Computed values

transition-state theory on r2SCAN+rVV10 gives the reaction B-C + H2 → B-H + H-C of one molecule with one B-C bond in a-SiBCN containing 8 at.% H (Si₂₈B₂₄N₅₄C₈H₁₀ cell) (at one 1.55 Å bond picked as typical, with the attacked B bonded to 2 N and 1 C, and the leaving C to 2 B and 2 Si at angles of 99°, 111° and 118° to the bond) (remark: not checked against measurements; the glass is a bond-switching model; other bonds change too; this glass's gap and easiest reactions may be those of defects; no tunnelling or back reaction) a log10 of the reaction rate constant k in s⁻¹ at 400 °C, starting from the molecular precursor state beside the bond of -5.2, a log10 of the number of reactions per bond per second at 400 °C when equilibrated with the gas at 1 bar of -9.8, a log10 of the reaction rate constant k in s⁻¹ at 900 °C, starting from the molecular precursor state beside the bond of 1.7 and a log10 of the number of reactions per bond per second at 900 °C when equilibrated with the gas at 1 bar of -2.9. r2SCAN+rVV10 + harmonic transition-state theory on rescaled rev-vdW-DF2 geometries and vibrations predicts that inward diffusion of N at the Al-terminated RuAl(100) surface (the most weakly bound atom of an adsorbed layer of 9.8 N atoms/nm² (7 per cell), with the others left on the surface, from its most stable site on the surface to that up to 2.15 Å deep) (remark: not checked against measurements) has a log10 k (k in s⁻¹) at 200 °C of -24.9, a log10 k (k in s⁻¹) at 300 °C of -18.3 and a log10 k (k in s⁻¹) at 400 °C of -13.6. r2SCAN+rVV10 + harmonic transition-state theory on rescaled rev-vdW-DF2 geometries and vibrations predicts that indiffusion of atomic oxygen at the nickel/silicon-terminated NiSi(111) surface (axes b < a < c, the most weakly bound atom of an adsorbed layer of 10.4 O atoms/nm² (8 per cell), with the others left on the surface, from its most stable site on the surface to that up to 2.15 Å deep) (remark: not checked against measurements; the layer reconstructs the surface, and other reconstructions may be lower; the saddle leads to a state with another adatom moved) has a log10 k (k in s⁻¹) at 200 °C of -1.6, a log10 k (k in s⁻¹) at 300 °C of 1.0 and a log10 k (k in s⁻¹) at 400 °C of 2.8. rev-vdW-DF2 + harmonic transition-state theory gives migration of atomic nitrogen into the Ir(211) stepped surface (1.4 N atoms/nm², from its most stable site up to 2.15 Å deep to that 2.15 to 4.3 Å deep) a log10 k (k in s⁻¹) at 200 °C of -16.1, a log10 k (k in s⁻¹) at 300 °C of -11.0 and a log10 k (k in s⁻¹) at 400 °C of -7.5.